First-principles data

Within r2SCAN, a Ga atom (bonded to 4 O; 3.78 Å from the defect) at interstitial H (charge -1; as H on metal; nearest metals In at 1.9 Å, In at 2.1 Å, Ga at 3.1 Å, Zn at 3.3 Å and Zn at 3.5 Å) in amorphous InGaZnO4 with a low mass density of 5.24 g cm⁻³ (remark: such values missed their lab check; a learned potential made the glass; usually not the lowest form at this charge) is found to have a quadrupole coupling C_Q of ⁷¹Ga of -14.2 MHz and a field-gradient asymmetry η of 0.31.